DFT results

## trigonal Hg$_{3}$SiS$_{2}$F$_{6}$ (space group P-3m1)
HSE06+D3 results
lattice constant a: 7.352 Å
lattice constant c: 4.635 Å
density: 6.185 g/cm³
mean distance to the nearest neighbour: 1.972 Å
experiment: Hg3SiS2F6 (α, orthorhombic): density = 6.57 g/cm³ (experimental density)

## trigonal Sn$_{2}$SiSSe$_{5}$ (space group P3m1)
rev-vdW-DF2 results
remark: doubtful: the gap is so narrow that the bands may be inverted
hole mass (harmonic mean over directions): 0.943 m_e